Simulation summary

## tetragonal MnCo in P4/mmm, tetragonal
HSE06 results
magnetization M: 0.97 μB/atom

## Ti2Co in I4/mmm, at 2 GPa
HISS results
magnetization M: 0.15 μB/atom